1. NiMg2O3 [No. 71]: DFT-HSE06 calculated energy gap 5.28 eV
2. Be2CaN2 [No. 140]: DFT-r2SCAN ρ 2.73 g cm⁻³, E_compound − E_competing phases -92 meV/atom, E_coh per atom 5.13 eV per atom